Simulation summary

formula  space group  system  method  remark  result
(0001)-oriented Sc5C2N2 surface  R-3m  -  DFT (r2SCAN)  -  surface energy per unit area 1.38 J m⁻²
(001)-oriented AgIn2AsSe2 surface  I-4m2  -  DFT (r2SCAN)  -  surface energy per unit area 0.21 J m⁻²
bismuth magnesium oxide (Bi2MgO4)  C2/m  Sc_Mg  a hydrogen-like model (on r²SCAN's band mass)  a hydrogen-like estimate  donor level below the CBM (HSE06) 0.01 eV; HSE06 depth of the defect's deepest level from the nearer band edge 0.01 eV
terbium iron oxide (TbFeO3)  Pnma  -  HSE06 (on a learned potential's structures, which DFT didn't relax again where its forces were small, with any size correction from that potential's own relaxations, and in HSE06's lattice)  here with no correction for the supercell's size  HSE06 migration energy for vacancy-mediated O diffusion along the most favorable pathway 0.63 eV
lanthanum bismuth oxide (LaBiO3)  R3c  -  the study of doping limits (r²SCAN, against HSE06's band edges)  -  n-type pinning energy below the CBM 1.67 eV
Ca2GaGeN  P2_1/m  -  r²SCAN+rVV10  -  compression modulus 63 GPa
Zr3SiC2  P6_3/mmc  -  DFT (r2SCAN)  -  magnetic moment 0.00 μ_B/atom
intermetallic MnRh3  Pm-3m  V_Rh^0, Rh-rich limit  r²SCAN+rVV10  -  formation enthalpy 1.98 eV
magnesium zinc tantalum nitride (Mg15ZnTa8N24)  P1  -  r²SCANh  -  magnetic moment 0.00 μ_B/atom
Li2Fe3SbO8  P6_3mc  -  r²SCAN+U  -  enthalpy of formation -1.85 eV per atom
intermetallic Ni2CuIn  I4/mmm  -  DFT (r2SCAN)  -  compression modulus 162 GPa
inverse perovskite Ca3TlN  -  V_N^0, N-rich limit  DFT (r2SCAN)  -  formation enthalpy 1.64 eV